monoclinic LaIrO4 (P21/c), substitutional Co impurity at the Ir site, 1 in 4 / N12 / density of states within about 0.4 eV of the Fermi level: 0.775 states/eV per atom / spin polarisation near the Fermi level: -6.59 % / net spin moment of the cell: 0.826 μB / largest spin moment on one atom: 0.700 μB
orthorhombic Na2ZnCuF6 (Amm2) / PBEsol+DMFT / largest lasting moment of a d shell in the paramagnet: 0.962 μB / largest instantaneous moment of a d shell: 0.981 μB
rhombohedral ordered InP0.25Sb0.75(11-20) slab (R3m), 11.2 Å film / r2SCAN+D3(BJ) (remark: doubtful: it includes the strain energy of another functional's geometry) / surface energy: 0.5 J/m2
Ni4GeSi3 (Cmc21), Al substituting for Si (next to 6 Ni and 2 Si), 8.33% Al / SCAN+rVV10 / density of states within about 0.4 eV of the Fermi level: 0.264 states/eV per atom
monoclinic MgCd3HgTe5(010) slab (Cm), 9.2 Å film / DFT (PBEsol) / surface energy: 0.3 J/m2
orthorhombic MgNi5 (Cmmm) / DFT (PBEsol) / lowest optical phonon at the zone centre (negative if imaginary): 165.6 cm⁻¹
LaScGa2 (P4/mmm), Li substituting for Ga, 12.5% Li / DFT (PBEsol) / density of states within about 0.4 eV of the Fermi level: 0.633 states/eV per atom
tetragonal Mn2AgAl3 (P4/mmm) / HSE06 hybrid DFT / density of states within about 0.2 eV of the Fermi level: 0.271 states/eV per atom / spin polarisation near the Fermi level: -23.62 % / largest spin moment on one atom: 3.558 μB
monoclinic InGaAl3As5(010) slab (Cm), 4.1 Å film / DFT (PBEsol) / surface energy: 0.6 J/m2
trigonal Pt7Cu2 (P-31m), substitutional Ag impurity at the Cu site, 1 in 6 / MACE-MPA-0 (machine-learned potential) / substitution energy: 0.6 eV
L12 Ni3Sn (Pm-3m) / AM05 / density of states within about 0.4 eV of the Fermi level: 0.880 states/eV per atom
orthorhombic potassium calcium trichloride (Cmcm), substitutional Na impurity at the Ca site, 1 in 6 / HSE06 hybrid DFT / net spin moment of the cell: 1 μB / largest spin moment on one atom: 0.157 μB
La3Sb2S (P-3m1), neutral S-on-Sb antisite, 24-atom cell / DFT (PBEsol) / density of states within about 0.4 eV of the Fermi level: 0.383 states/eV per atom
trigonal palladium(II,IV) fluoride (P321) / SOGGA (remark: doubtful: it includes the strain energy of another functional's geometry) / formation energy: -1.2 eV/atom; vs expt.: Pd2F6 (R-3): formation enthalpy = -967.4 kJ/mol (298.15 K, fluorine bomb calorimetry)
rhombohedral Au5In (R32) / SevenNet-l3i5 (machine-learned potential) / formation energy: -0.1 eV/atom
UBN (Cmcm), (100) surface, 5.3 Å film / PBEsol+SOC (remark: doubtful: it includes the strain energy of another functional's geometry) / surface energy: 2.8 J/m2
monoclinic Sn3Pb3O8 (Pm) / r2SCAN meta-GGA (remark: doubtful: the gap is so narrow that the bands may be inverted) / mean electron effective mass: 0.56 m_e
rhombohedral Pb4Sn3S7 (R3m), substitutional Bi impurity at the Pb site (site 2 of 4), 6.25% Bi / DFT (PBEsol) / calculated gap between filled and empty levels: 0.000 eV
AlB2-type VB2 (P6/mmm), (10-11) surface, 7.8 Å film / r2SCAN meta-GGA / calculated band gap: 0.0 eV; vs expt.: bulk VB2 (P6/mmm): band gap = 0 eV (a metal, no gap)
trigonal Nb6InS8 (P3), neutral interstitial S, 30-atom cell, from the pure elements / r2SCAN-L (remark: doubtful: it includes the strain energy of another functional's geometry) / formation energy: 0.7 eV
triclinic InAuZrTe3 (P-1) / DFT (PBEsol) / lattice constant a: 4.046 Å / lattice constant b: 8.711 Å / lattice constant c: 9.929 Å
monoclinic FeCo6Al5 (C2/m), substitutional Ga impurity at the Al site (site 3 of 3), 1 in 15 / DFT (PBEsol) / density of states within about 0.4 eV of the Fermi level: 0.509 states/eV per atom / spin polarisation near the Fermi level: 14.23 % / net spin moment of the cell: 15.78 μB / largest spin moment on one atom: 2.752 μB
rhombohedral HgCrF6 (R-3), neutral Cr vacancy, 32-atom cell / r2SCAN meta-GGA / mean outward shift of the defect site's first shell of neighbours: 0.417 Å / largest shift of a host atom: 0.446 Å
tetragonal MoPt9Cu2 (P4/mmm), neutral Mo vacancy, 48-atom cell / r2SCAN meta-GGA / density of states within about 0.4 eV of the Fermi level: 0.911 states/eV per atom